Calculated properties

NaCuS in P63/mmc by DFT-PBEsol => B_0 52 GPa
GeSi₂N₄ in Fd-3m, at 5 GPa by GFN1-xTB (tight binding) => average volume per atom 9.3 A^3/atom
Co₄LuSrGe₄ in Cmmm by DFT-HSE06 => B_0 121 GPa
Mo₃NbHf₂ in R-3m by DFT (LDA) => density of states within about 0.2 eV of the Fermi energy 0.578 states/eV per atom
Sm2Rh6BC in Fm-3m by DFT-r2SCAN (remark: doubtful: the cell isn't fully relaxed) => density of states within about 0.2 eV of the Fermi energy 1.735 states/eV per atom, spin polarization around the Fermi energy 86.68 %, max. atomic spin moment m_s 5.319 μ_B
K2SiGeH6 in Pm by DFT-r2SCAN => formation enthalpy -0.18 eV atom⁻¹
SnHgAu₂TeSe₃ in Cm by r²SCAN+SOC => density of states within about 0.2 eV of the Fermi energy 0.067 states/eV per atom
Al₂CuTi₃ in P4/mmm by DFT-PBEsol => density of states within about 0.2 eV of the Fermi energy 0.820 states/eV per atom, arithmetic mean of the Voigt and Reuss shear moduli 66.71 GPa, VRH Young's modulus 170.4 GPa, C11 194.2 GPa, C12 79.89 GPa, C13 107.0 GPa
InPdRhY in F-43m by DFT (LDA) => formation enthalpy -0.78 eV atom⁻¹
TaNaOCl₄ in C2 by DFT-PBEsol => electron effective mass 1.05 m_e
MnO in P6₃mc, on the lattice of CdO by MACE-MPA-0 (machine-learned potential) => lowest zone-centre optic mode frequency (negative when imaginary) 59.75 cm-1
Sn₂S₃Se in C2/m by r²SCAN+D3(BJ)-ATM => formation enthalpy -0.54 eV atom⁻¹
α′-InAg₃, +2.25% shear strain between [001] and [110] by DFT (LDA) => density of states within about 0.2 eV of the Fermi energy 0.284 states/eV per atom, average band velocity magnitude at E_F 12.45 10⁵ m/s, shear stress σ_s 0.572 GPa
HgPd2Cu3 in P-3m1 by DFT-PBEsol (remark: doubtful: the cell and its end members may not have kept one structure) => excess enthalpy over a mechanical mixture of Pm-3m PdCu and Pm-3m HgCu -45.12 meV atom⁻¹
AlIr₃Ti₂ in P4/mmm by DFT-PBEsol => volumetric mass density 13.63 g/cm^3, average distance from each atom to its closest neighbor 2.641 Å, a-axis length 2.903 Å, cell length c 10.11 Å, mean distance d_avg of the 8 nearest atoms from the Ir site 2.656 Å
GeSi10C in P3m1 by DFT-PBEsol => lowest zone-centre optic mode frequency (negative when imaginary) 64.14 cm-1
HfTiGe in P4/nmm by DFT-r2SCAN => volumetric mass density 9.057 g/cm^3, average distance from each atom to its closest neighbor 2.655 Å, a-axis length 3.882 Å, cell length c 7.276 Å, mean distance d_avg of the 8 nearest atoms from the Hf site 2.799 Å
InYSi₂O₇ in C2 by DFT-HSE06 => average distance between Si and its 4 nearest neighbours 1.628 Å
MnS in I-4m2 by v2-sregTM => max. atomic spin moment m_s 3.992 μ_B [expt.: MnS (α, Fm-3m): ordered moment = 5 μB (for Mn, low temperature, neutron diffraction)]
CdSiN2 in I-42d, at 20 GPa by DFT-PBEsol => average volume per atom 10.8 A^3/atom
SnGe₅Pb₂ in Cmm2 by PET-OMAD-S (machine-learned potential) => arithmetic mean of the Voigt and Reuss shear moduli 19.88 GPa, VRH Young's modulus 52.35 GPa, Poisson's ratio (Voigt–Reuss–Hill average) 0.317, polycrystalline P-wave velocity 3.371 km s⁻¹, transverse sound velocity v_t of the polycrystalline aggregate 1.747 km s⁻¹, Debye temperature from elastic constants 190.4 K
Ga₄SrBa₃Si₄ in P-6m2 by PET-OMAD-S (machine-learned potential) => formation enthalpy -0.48 eV atom⁻¹
Sn₂ZrHf₃ in P-4m2 by DFT-r2SCAN => density of states within about 0.2 eV of the Fermi energy 0.664 states/eV per atom
Sc₂NS in R3m by r²SCAN+SOC => average volume per atom 14.4 A^3/atom
HgPb₄STe₄ in R3m by PET-OMAD-S (machine-learned potential) (remark: without LO-TO splitting) => top zone-centre optical mode 174 cm-1
AlB2-type NbB2 in P6/mmm by DFT-r2SCAN => density of states within about 0.2 eV of the Fermi energy 0.341 states/eV per atom, average band velocity magnitude at E_F 8.280 10⁵ m/s
Cd4SeTe3 in Pm by BLYP => calculated minimum direct band gap 0.389 eV
NiV₄ in C2/m, -1.5% biaxial strain in the (001) plane by DFT-PBEsol => density of states within about 0.2 eV of the Fermi energy 1.205 states/eV per atom, strain-induced change in total energy 4.952 meV atom⁻¹, mean in-plane normal stress in the tension-positive convention -4.008 GPa
Al₂RhPd₃Ta₂ in I4mm by PET-OMAD-S (machine-learned potential) => formation enthalpy -0.65 eV atom⁻¹
TiZrRa₂O₆ in Fm-3m by DFT-r2SCAN (remark: doubtful: the cell and its end members may not have kept one structure) => excess enthalpy over a mechanical mixture of Pm-3m RaTiO₃ and Pm-3m RaZrO₃ -5.462 meV atom⁻¹
Be2Zn in Fd-3m by N12 => formation enthalpy 0.10 eV atom⁻¹
NiPtGe₂Si₂ in R-3m, +1.2% uniaxial strain along [0001] by MACE-MPA-0 (machine-learned potential) (remark: without LO-TO splitting) => top zone-centre optical mode 259 cm-1